1. tetragonal Hf0.5Zr0.5O2:Ge (P42/nmc, Ge at 6.25% of cations), coherent with the (111) plane of the polar phase at +3% biaxial strain, in its own most stable orientation, one SQS supercell (Hf15Zr15Ge2O64): HSE06 on r2SCAN+rVV10 geometries (remark: the same calculation in r2SCAN+rVV10 missed its lab check; the tetragonal cell is distorted, and is tetragonal only on average) energy relative to the monoclinic film 3.6 meV per formula unit
2. polar o-HfO2 with 6.25% of the cations replaced by Ti, coherent with the (001) plane of the polar phase at +3% biaxial strain, in its own most stable orientation, one SQS supercell (Hf30Ti2O64): LDA (remark: not checked against measurements) energy relative to the monoclinic film 98.2 meV per formula unit